## Ir7 Zr1 (Fm-3m)
PBEsol results
E_f: -0.35 eV atom⁻¹

## C2 O1 Zr6 (P42/mnm), with the lattice vectors of Ti6C2O
r2SCAN+rVV10 results
density of states within about 0.4 eV of the Fermi energy: 0.467 states/eV per atom

## Nb3 Ta2 W3 (Immm)
SOGGA results
theoretical bandgap: 0.00 eV

## Pb1 Rh1 Sc3 Si1 Y3 (P-6)
WC results
remark: doubtful: the average over energy may be far from the value at the Fermi level itself, and can even change the other way
density of states within about 0.2 eV of the Fermi energy: 1.053 states/eV per atom

## CmCl3 (P63/m)
r2SCANh results
theoretical bandgap: 5.33 eV

## MoPd4Ag (Pmmm)
r²SCAN results
density of states within about 0.2 eV of the Fermi energy: 0.558 states/eV per atom

## Nb1 Se2 (P63/mmc), (0001) plane strained biaxially by -3%, remaining dimensions unchanged
r2SCAN+D3(BJ) results
density of states within about 0.4 eV of the Fermi energy: 0.561 states/eV per atom
strain energy per atom: 24.16 meV atom⁻¹
average in-plane stress (tensile positive): -6.374 GPa

## Co1 Pt4 (I4/mmm), ferromagnetic
PBEsol results
density of states within about 0.4 eV of the Fermi energy: 1.315 states/eV per atom
spin polarization near the Fermi level: -14.97 %
largest on-site spin moment: 1.921 μ_B

## La4 O7 Pd1 (C2/m)
PBEsol results
hole effective mass mh* harmonically averaged over directions: 1.872 m_e

## Sn4 Te10 V1 (P-3m1), uniaxial strain ε = -3% along [11-20]
HSE06+D3(BJ) results
density of states within about 0.4 eV of the Fermi energy: 0.368 states/eV per atom
spin polarization near the Fermi level: 3.55 %
largest on-site spin moment: 2.107 μ_B
strain energy per atom: -0.134 meV atom⁻¹
applied uniaxial stress (σ > 0 for tension): -0.725 GPa

## Ag2 O6 P1 Ta1 (C2/m)
PET-MAD-S 1.6 (machine-learned potential) results
remark: without LO-TO splitting
highest optical phonon frequency at Γ: 1061 cm⁻¹

## La1 N4 Ni2 (I41/a)
vdW-DF results
density of states within about 0.4 eV of the Fermi energy: 0.995 states/eV per atom

## Ni3 Pt1 Si2 (P-6m2)
LDA results
density of states within about 0.2 eV of the Fermi energy: 0.559 states/eV per atom

## Pb3CdS4 (P-43m)
PBEsol results
median optical transition energy: 4.246 eV

## In4Al3Sb7 (R3m), R3m order with 14% unlike pairs
r²SCAN results
cell volume per atom: 32.7 A^3/atom

## scheelite-type PbWO4, uniaxial [001] strain of +1%, laterally clamped
HSE06 results
theoretical lowest direct bandgap: 4.681 eV
strain energy per atom: 0.238 meV atom⁻¹
applied uniaxial stress (σ > 0 for tension): 0.910 GPa
measured: unstrained PbWO4 (scheelite, I41/a): band gap 3.9 eV

## Cs4 K2 P1 Sb1 (P-6m2), uniaxial strain ε = +2% along [0001]
HSE06 results
theoretical bandgap: 0.68 eV

## Al1 As1 In1 Sb1 (P21/m)
PET-OMat-S (machine-learned potential) results
E_f: -0.04 eV atom⁻¹

## O6 Sn1 Sr2 Zr1 (P21/c)
SevenNet-0 (machine-learned potential) results
cell volume per atom: 14.1 A^3/atom

## Hg2PoTe (P4/mmm), +1% uniaxial strain along [110]
r2SCAN+SOC results
density of states within about 0.2 eV of the Fermi energy: 0.563 states/eV per atom
⟨vF⟩: 6.815 10⁵ m/s
strain energy per atom: 0.612 meV atom⁻¹
applied uniaxial stress (σ > 0 for tension): 0.618 GPa

## SrCaTi4O8 (Amm2)
PBEsol results
density of states within about 0.4 eV of the Fermi energy: 0.415 states/eV per atom

## C1 Ge4 Si1 (P3m1), under 5 GPa
r²SCAN results
density of states within about 0.2 eV of the Fermi energy: 0.121 states/eV per atom

## In1 Li1 Pd1 Zr1 (P-43m)
MACE-MPA-0 (machine-learned potential) results
Hill shear modulus: 40.90 GPa
Young's modulus E in the Hill approximation: 104.8 GPa
second-order elastic constant C11: 110.6 GPa
second-order elastic constant C12: 64.03 GPa
second-order elastic constant C44: 59.60 GPa
Voigt-Reuss-Hill Poisson ratio ν_VRH: 0.281

## Sb1 Sc1 Se3 (P21/m), (001) plane strained biaxially by +1.6%, remaining dimensions unchanged
HSE06+D3 results
theoretical lowest direct bandgap: 1.568 eV
hole effective mass mh* harmonically averaged over directions: 0.667 m_e
strain energy per atom: 4.024 meV atom⁻¹
average in-plane stress (tensile positive): 1.534 GPa